{"formula": "amorphous indium-zinc oxide (1:5 In:Zn)", "case": "O atom (bonded to 4 Zn; 3.64 Å from the defect) at interstitial H (charge -1; as H on metal; nearest metals Zn at 1.6 Å, Zn at 1.9 Å, Zn at 2.4 Å, Zn at 2.4 Å and Zn at 2.9 Å)", "xc": "DFT (r2SCAN)", "remark": "such values missed their lab check; a learned potential made the glass; usually not the lowest form at this charge", "¹⁷O C_Q [MHz]": 3.31, "quadrupole asymmetry parameter η": 0.34}
{"formula": "bare Cu(111)", "case": "reaction [I]* + Hf(NMe2)4 → NMe2* + [I]Hf(NMe2)3 (Hf(NMe2)4 = tetrakis(dimethylamido)hafnium) at a full inhibitor layer of iodoethane (bound by EtI → C2H5* + I*; 2.7 per nm²), less one molecule per cell,, 1.48 nm² cell, gas at 10 Pa", "xc": "transition-state theory on rev-vdW-DF2//r2SCAN+rVV10", "remark": "not checked against measurements; with estimated vibrations", "log10 of net reaction events per site per second at 150 °C, disregarding competing reactions": -10.9, "log10 of net reaction events per site per second at 250 °C, disregarding competing reactions": -9.8, "log10 of net reaction events per site per second at 350 °C, disregarding competing reactions": -9.1}
{"formula": "amorphous SiO2 film surface with an areal OH density of 4.1/nm²", "case": "HfI4 adsorbed on a full inhibitor layer of butylphosphonic acid (bound by BuPO3H2 + OH* → PC4H10O3* + H2O; 3.4 per nm²), less one molecule per cell,, surface cell area 1.45 nm²", "xc": "optB88-vdW//r2SCAN+rVV10", "remark": "not checked against measurements; one patch of a glass that a learned potential made; the slab has a lower form", "energy of molecular adsorption, with negative values meaning bound [eV]": -2.30}
{"formula": "(Y, Nb) co-doped monoclinic ZrO2 (P21/c) with 6.25% Y and 6.25% Nb on the cation sites", "case": "Zr28Y2Nb2O64 SQS supercell, one configuration, matched to the polar phase's (001) plane at -2% biaxial strain, own lowest-energy orientation", "xc": "r2SCAN+rVV10", "calculated density [g/cm3]": 5.996, "effective polar phonon frequency [cm^-1]": 361}
{"formula": "vacancy-compensated Be-doped HfO2 (monoclinic, P21/c) with 6.25% Be on cation sites and 3.12% vacancies on O sites", "case": "no applied stress, one SQS realization with cell contents Hf30Be2O62", "xc": "DFT (r2SCAN)", "remark": "not checked against measurements", "ΔE relative to the polar Pca2_1 phase [meV per formula unit]": -66.7}
{"formula": "β-ZrF4 (100) surface", "case": "ligand transfer F* + SiCl2(CH3)2 → Cl* + SiFCl(CH3)2, which hands Cl to a top Zr atom (originally bonded to 6 F), 1.54 nm² supercell", "xc": "RPBE//r2SCAN+rVV10", "remark": "not checked against measurements", "E_ads before reaction (negative = bound) [eV]": 0.42, "ΔE (separated reactants → separated products) [eV]": -0.03, "reaction energy with products still adsorbed, relative to the separated reactants [eV]": 0.53, "desorption energy of the product molecule [eV]": -0.56}
{"formula": "monoclinic ZrO2", "sg": "P21/c", "case": "interstitial N atom (N_i), charge +3, C1 symmetry, atom: the defect's N, with 2 O and 2 Zr as neighbours", "xc": "DFT (r2SCAN)", "single-atom spring constant k_max along the stiffest direction with all other atoms clamped [eV/Å²]": 54.5, "middle eigenvalue of the on-site force-constant matrix with all other atoms held fixed [eV/Å²]": 49.5, "on-site IFC (softest axis, other atoms fixed) [eV/Å²]": 10.6}
{"formula": "wurtzite CoO(0001) with 5.7 bridging OH per nm² (a model of cobalt's native oxide)", "case": "butanethiol adsorbed, 1.40 nm² cell", "xc": "optB88-vdW//r2SCAN+rVV10", "remark": "not checked against measurements; includes a rearrangement of the surface; this method nearly closes the oxide's gap", "energy of molecular adsorption, with negative values meaning bound [eV]": -1.26}
{"formula": "amorphous Al2SiO5 with one added Ru atom", "case": "charge q = +1, E_F − E_VBM = E_g/2, mean of the per-cell minimum-energy sites", "xc": "PBEsol on r2SCAN geometries", "remark": "not checked against measurements; a learned potential made the glass", "E_sol vs. bulk Ru [eV]": 4.70, "E_sol (ref. free Ru atom) [eV]": -3.06}
{"formula": "CHC overlayer on Pt(111)", "case": "supercell area of 1.29 nm²", "xc": "rev-vdW-DF2", "remark": "the surface itself rearranges; at best metastable in rev-vdW-DF2; may be far too high, as forms that rebuild the surface were set aside", "φ (coverage 7.0 nm⁻²) [eV]": 4.20, "adsorbate Bader charge, averaged over the adlayer, at 7.0 adsorbates/nm² [e]": -0.30, "φ (coverage 7.8 nm⁻²) [eV]": 4.19, "adsorbate Bader charge, averaged over the adlayer, at 7.8 adsorbates/nm² [e]": -0.27}
{"formula": "Al,F-codoped polar orthorhombic Hf0.5Zr0.5O2 (Pca2₁) with Al on 3.12% of cation sites and F on 1.56% of anion sites", "case": "no applied stress, one SQS realization with cell contents Zr16Hf15AlO63F", "xc": "r2SCAN+rVV10", "average Z*_Born(Al) [e]": 3.41, "average Z*_Born(Hf) [e]": 5.23, "average Z*_Born(Zr) [e]": 5.30, "average Z*_Born(O) [e]": -2.62, "average Z*_Born(F) [e]": -1.48}
{"formula": "wurtzite AlN", "case": "Ge dopant on a N site (Ge_N), charge 0, spin 1/2, about C1 symmetry, nucleus: Al with 3 N at 1.88 to 1.89 Å and 1 Ge at 2.26 Å, 2.26 Å from the atom with the most spin", "xc": "hybrid DFT (HSE06)", "e²qQ/h of ²⁷Al [MHz]": 3.30, "η": 0.45, "site spin magnetisation (Voronoi-cell integration) [electrons]": 0.005, "s-orbital spin population in the atom's PAW sphere [electrons]": -0.002, "p-orbital spin population in the atom's PAW sphere [electrons]": -0.002, "integrated d spin density inside the atomic PAW sphere [electrons]": 0.002}
{"formula": "α-Al2O3", "case": "Al self-interstitial (Al_i), charge -2, spin 1/2, about C3 symmetry, nucleus: Al with 3 O at 1.80 Å and 1 Al at 2.25 Å, part of the defect, 2.42 Å from the atom with the most spin", "xc": "PBEsol on HSE06 geometries", "remark": "the state is in doubt; the isotropic part lacks core polarization", "²⁷Al isotropic hyperfine coupling constant [MHz]": 387, "axial part b of the aluminum-27 hyperfine interaction (A∥ = A_iso + 2b) [MHz]": 43.2}
{"formula": "clean w-ZnO(10-10)", "case": "ligand transfer O* + MoF6 → O-MoF5* + F*, which hands F to a top Zn atom (originally bonded to 3 O), 1.34 nm² supercell", "xc": "HSE06-D3(BJ)//r2SCAN+rVV10", "remark": "not checked against measurements; a higher saddle may lie on the way; the saddle may be that of another motion", "barrier height measured from the adsorbed state [eV]": 0.34, "relative energy of the transition state, with the separated reactants as zero [eV]": -1.87, "energy barrier for the back reaction [eV]": 0.10}
{"formula": "wurtzite Al0.67Sc0.33N with Zn on 4.17% of the cation sites and Hf on 4.17% of the cation sites", "case": "stress-free, one quasi-random Al28Sc16Hf2Zn2N48 cell", "xc": "hybrid DFT (HSE06)", "static dielectric tensor component ε_11 = ε_22 at constant strain (3 ∥ c)": 9.53, "static dielectric constant along c at fixed strain": 13.66}
{"formula": "Al substituting for Ta in amorphous TaB2", "case": "avg. over sites", "xc": "PBEsol on r2SCAN geometries", "remark": "not checked against measurements; a learned potential made the glass", "E_f of the substitutional defect relative to bulk Al and bulk Ta [eV]": 1.72}
{"formula": "pristine RuAl(110)", "case": "I atom (bonded to 2 Ru of the surface; one of 3 alike) of reacted SiI4 (split into ISi (on Ru) and 3 × I (on Ru)), coverage = 1.00/nm2", "xc": "RPBE ΔSCF on r2SCAN+rVV10 geometries", "remark": "not checked against measurements; other products may be lower", "I 3d5/2 binding energy shift relative to I bonded to Si in gas-phase SiI4 (work function of the adsorbate-free surface added) [eV]": -2.18}
{"formula": "gas-phase dipolar dissociation e⁻ + In(OSiH3) → In⁺ + SiH3O⁻ + e⁻", "xc": "PBE0-D3(BJ)//ωB97X-D3(BJ)", "remark": "not checked against measurements", "0 K thermochemical limit for the reaction [eV]": 7.03}
{"formula": "interstitial N at the Σ7 (321)[-111] symmetric tilt grain boundary in CsCl-type NiAl", "case": "solute coverage 3.26 atoms/nm²", "xc": "DFT (r2SCAN)", "shortest N–Al interatomic distance [angstrom]": 1.92, "shortest N–Ni interatomic distance [angstrom]": 2.01, "Bader partial charge on the N solute [e]": -2.30, "dilation normal to the GB plane relative to the clean GB [angstrom]": 0.14}
{"formula": "amorphous-phase MgSiO3", "case": "reaction Si-O + NH3 → Si-NH2 + H-O of one molecule with one Si-O bond, at one 1.56 Å bond picked for a low transition state and for a low product, with the attacked Si bonded to 4 O, and the leaving O to 1 Si and 1 Mg at an angle of 135° to the bond", "xc": "rev-vdW-DF2 on r2SCAN+rVV10 geometries", "remark": "barely checked against measurements; a learned potential made the glass; other bonds change too; probably about 0.2 eV too low, to judge by coupled cluster on molecules; the search is unsure in glasses with a metal; the attacked bond doesn't fully break; a higher saddle may lie on the way", "relative TS energy ΔE_TS (w.r.t. the gas-phase reactant and guest-free glass) [eV]": 0.42}
{"formula": "anatase cell of 16 TiO2 units in which lanthanum replaces 1 of the titanium atoms and fluorine replaces 1 of the oxygen atoms", "case": "fully optimized lattice, most stable atomic arrangement found", "xc": "r2SCAN+rVV10", "remark": "this method missed its lab check; the rutile cell is partly reconstructed; the rutile cell can't hold a distortion that may lower it; these methods wrongly put other TiO2 phases below rutile", "energy relative to rutile [meV per formula unit]": -22.8}
{"formula": "charge-compensated Be-doped tetragonal Hf0.5Zr0.5O2 (P42/nmc) with Be on 3.12% of cation sites and vacancies on 1.56% of O sites", "case": "Zr16Hf15BeO63 SQS supercell, one configuration, matched to the polar phase's (111) plane at 0% biaxial strain, own lowest-energy orientation", "xc": "HSE06 on r2SCAN+rVV10 geometries", "remark": "not checked against measurements; the tetragonal cell is distorted, and is tetragonal only on average", "computed band-gap energy (counting any defect levels) [eV]": 5.70}
{"formula": "β-Si3N4", "sg": "P63/m", "case": "Cr on Si's site, charge 0, spin 1, about Cs symmetry, nucleus: Si with 4 N at 1.73 to 1.74 Å, 2.98 Å from the atom with the most spin", "xc": "hybrid DFT (HSE06)", "site spin magnetisation (Voronoi-cell integration) [electrons]": 0.005, "s-orbital spin population in the atom's PAW sphere [electrons]": 0.002, "p-orbital spin population in the atom's PAW sphere [electrons]": 0.004, "integrated d spin density inside the atomic PAW sphere [electrons]": 0.001}
{"formula": "WOI3(ads) on Si-terminated WSi2(112), tetragonal phase", "xc": "RPBE//rev-vdW-DF2", "remark": "the same calculation in rev-vdW-DF2 missed its lab check on binding energies; the surface itself rearranges; some starts fell apart, so it may be short-lived", "ΔG of adsorption at 200 °C and a pressure of 10 Pa, harmonic adsorbate model [eV]": -0.25, "ΔG of adsorption at 300 °C and a pressure of 10 Pa, harmonic adsorbate model [eV]": 0.07, "ΔG of adsorption at 400 °C and a pressure of 10 Pa, harmonic adsorbate model [eV]": 0.38}
{"formula": "MoCpCl adsorbed on Mo(110)", "xc": "r2SCAN+rVV10//rev-vdW-DF2", "remark": "the same calculation in rev-vdW-DF2 missed its lab check", "ΔE_form (ref. Mo(s), CH4(g), HCl(g), H2(g)) [eV]": 2.91}
{"formula": "a regular Si-Si bond with added Cl near the interface of SiO2 on Si(001) (model 2)", "case": "1.9 Å into the Si from interface 1", "xc": "hybrid DFT (HSE06)", "remark": "one site in one model; a metastable level; the passivant doesn't stay bonded at the defect; a lower state of another sort isn't counted; this method missed its lab check", "trap energy E_T − E_V for the 0/-1 transition, referenced to the Si valence band [eV]": 0.21}
{"formula": "the gas-phase reaction SiH2(NHtBu)2 → SiH2(NHtBu) + NHtBu", "xc": "a collision-limit estimate on CCSD(T)//PBE0-D3(BJ)", "remark": "not checked against measurements", "maximum possible log10 k∞ at 200 °C, k∞ in s⁻¹": -25.4, "maximum possible log10 k∞ at 300 °C, k∞ in s⁻¹": -17.3, "maximum possible log10 k∞ at 400 °C, k∞ in s⁻¹": -11.6}
{"formula": "product complex of the gas-phase reaction HfCp2Cl2 + HOSiH2OSiH2OH → Hf(OSiH2OSiH2OH)CpCl2 + CpH", "case": "singlet; second reactant: a molecular model of a pair of neighbouring silanols; surface modeled: silica", "xc": "PBE0-D3(BJ)//ωB97X-D3(BJ)", "remark": "not checked against measurements", "relative enthalpy ΔH at 298 K (isolated reactants taken as zero) [kJ/mol]": -61.2}
{"formula": "gas-phase ion-pair formation e⁻ + Ru(allyl)Cl(CO)3 → Ru(allyl)Cl(CO)2⁻ + CO⁺ + e⁻", "xc": "ωB97M-V//ωB97X-D3(BJ)", "remark": "not checked against measurements", "0 K thermochemical limit for the reaction [eV]": 13.71}
{"formula": "cleavage of the Ge-H bond in Ge(GeH3)3-H (Ge cluster model) by aqueous OH⁻", "case": "3 more waters included explicitly, 1 mol dm⁻³ etchant, proceeds directly with no adduct", "xc": "r2SCAN-D4/SMD//B3LYP-D4", "remark": "this method missed its lab check", "Gibbs free energy of association of the separated reactants into the reactant complex at 25 °C [kJ/mol]": 28.3, "ΔG(INT) relative to isolated reactants (bond cleaved, new group on central atom, T = 25 °C) [kJ/mol]": 110.4, "G_rel of the 2nd TS (H transfer, 25 °C, reference: reactants at infinite separation) [kJ/mol]": 109.5, "ΔG(separated reactants → product complex) at 25 °C [kJ/mol]": 13.3}
{"formula": "MoF6 adsorbate on dimerized Si0.5Ge0.5(100), 2×1 reconstruction, every dimer atom carrying exactly one H", "case": "molecular adsorbate, areal density 0.82 nm⁻²", "xc": "r2SCAN+rVV10", "remark": "the gap nearly closes, so it's sensitive to the cell and method; one random arrangement of the alloy; at best metastable, as a reacted form is lower in r2SCAN+rVV10", "E_def,surf [eV]": 0.02, "distortion energy of the adsorbate, E_dist,ads [eV]": 0.10, "adsorbate-surface interaction energy E_int at the adsorbed geometry [eV]": -0.73, "nonlocal correlation contribution to the adsorption energy (dispersion) [eV]": -0.26}
{"formula": "amorphous In-Ga-Zn oxide (In:Ga:Zn = 10:1:1)", "case": "In atom (bonded to 6 O; 3.14 Å from the defect) at interstitial H (charge -1; as a hydroxyl; nearest metals In at 2.4 Å, In at 2.5 Å, In at 2.6 Å, In at 2.9 Å and In at 3.1 Å)", "xc": "HSE06 on r2SCAN geometries", "remark": "such values missed their lab check, which had only other elements; a learned potential made the glass; it may ionize in a larger cell; metals trap two of the electrons, and in HSE06 such forms are almost never as stable as charge +1", "¹¹⁵In C_Q [MHz]": -128}